Simulation summary

Within r2SCAN, Be on Si's site in zinc-blende GeSi (F-43m) (ordered model, charge -2) is found to have a d(Be–Ge) for the 4 closest Ge atoms of 2.24 Å and a Be–Ge bond-stretching stiffness for each of the 4 Ge atoms closest to Be of 5.4 eV/Å².